Computed values

At the DFT (PBEsol) level, CaScPt2Ga2 (No. 164) shows a bulk modulus B of 85 GPa.
At the HISS level, Ca4Ru (No. 221) shows a bulk modulus B of 30 GPa.
At the PET-OMat-S (machine-learned potential) level, Ru2Rh4In5Ga (No. 107) shows a bulk modulus B of 153 GPa.
At the DFT (PBEsol) level, Ag6N2O6SeS (No. 146) shows a bulk modulus B of 47 GPa.
According to DFT (PBEsol), Gd4P3Sb (No. 65) has a bulk modulus B of 78 GPa.
According to hybrid DFT (HSE06), WIr5 (No. 65) has a bulk modulus B of 387 GPa.
According to DFT (PBEsol), V2Si (No. 140) has a bulk modulus B of 202 GPa.
According to DFT (PBEsol), LiScAuGa (No. 216) has a bulk modulus B of 100 GPa.
At the DFT (PBEsol) level, ScNi2B2 (No. 15) shows a bulk modulus B of 168 GPa.
At the PET-OMat-S (machine-learned potential) level, CsRhSe2 (No. 166) shows a bulk modulus B of 49 GPa.
According to DFT (PBEsol), Ti5Ni3 (No. 123) has a bulk modulus B of 155 GPa.
According to DFT (PBEsol), TiRuAl4 (Amm2) has a bulk modulus B of 133 GPa.
According to MACE-MPA-0 (machine-learned potential), BaCa2LaAu (No. 123) has a bulk modulus B of 23 GPa.
According to hybrid DFT (HSE06), ZrTiAu (No. 107) has a bulk modulus B of 137 GPa.
According to DFT (PBEsol), WMoRh2 (Pmm2) has a bulk modulus B of 308 GPa.
According to N12, TiSiC2 (No. 156) has a bulk modulus B of 185 GPa.
According to DFT (PBEsol), Ta2CoRu5 (I4/mmm) has a bulk modulus B of 298 GPa.
According to MACE-MPA-0 (machine-learned potential), Co2CuAl3 (No. 12) has a bulk modulus B of 169 GPa.
At the PET-OMAD-S (machine-learned potential) level, Mg2HfGeSe6 (R3) shows a bulk modulus B of 61 GPa.
At the MACE-MPA-0 (machine-learned potential) level, Li7O2Cl3 (No. 139) shows a bulk modulus B of 50 GPa.
According to PET-OMAD-S (machine-learned potential), Hg3Zn4Te7 (No. 119) has a bulk modulus B of 45 GPa.
At the DFT (PBEsol) level, Hf2Ti3Ir (No. 166) shows a bulk modulus B of 152 GPa.
At the DFT (PBEsol) level, PbSiGe2 (No. 12) shows a bulk modulus B of 55 GPa.
According to DFT (PBEsol), Ag2PbSiS2Se2 (No. 5) has a bulk modulus B of 43 GPa.
At the DFT (PBEsol) level, HfRh2Cu (No. 123) shows a bulk modulus B of 215 GPa.
According to PET-OMat-S (machine-learned potential), MgCu2WO6 (No. 146) has a bulk modulus B of 137 GPa.
At the MACE-MPA-0 (machine-learned potential) level, SrHg2O3 (Immm) shows a bulk modulus B of 86 GPa.
At the DFT (PBEsol) level, Al5P4Sb (No. 8) shows a bulk modulus B of 78 GPa.
According to PET-MAD-S 1.6 (machine-learned potential), Rb2SeCl4IBr (No. 107) has a bulk modulus B of 13 GPa.
According to DFT (PBEsol), MgTaN2 (No. 166) has a bulk modulus B of 231 GPa.
At the PET-OMAD-S (machine-learned potential) level, MgLaAgIn (No. 216) shows a bulk modulus B of 53 GPa.
At the vdW-DF2 level, YZr2N3 (No. 164) shows a bulk modulus B of 195 GPa.